Simulation summary

Eu2TeBr2 (R-3m, #166) by r2SCAN+rVV10 => m_e* (DOS) 0.98 mₑ, 300 K effective density of conduction-band states N_C 2.4e+19 per cm³, energy offset of the next same-spin conduction band 1.30 eV, energy distance to the bottom of the conduction band of opposite spin 0.45 eV, m_h 6.6 mₑ, m_h* (DOS) 6.1 mₑ
InGa5I6 (C2/m, #12) by r2SCAN+rVV10 => computed direct band gap 1.38 eV, computed energy gap including spin-orbit interaction 1.31 eV
Cs2GeSe3 (C2/m, #12) by r2SCAN+rVV10 => elastic stiffness C44 4.5 GPa, elastic stiffness C55 9.4 GPa, elastic stiffness C66 2.2 GPa, elastic stiffness C15 6.6 GPa, elastic stiffness C25 0.1 GPa, elastic stiffness C35 -0.9 GPa
Fe3Co4 (Cm) by r²SCAN => ω_p 6.96 eV, square root of the mean-square Fermi velocity 5.71 ×10⁵ m/s, ρλ 8.09 ×10⁻¹⁶ Ω m², lowest plasma frequency ω_p 6.87 eV, largest intraband plasma frequency 7.10 eV, electrical resistivity times electron mean free path (ρ·λ) for transport along the best axis 7.49 ×10⁻¹⁶ Ω m²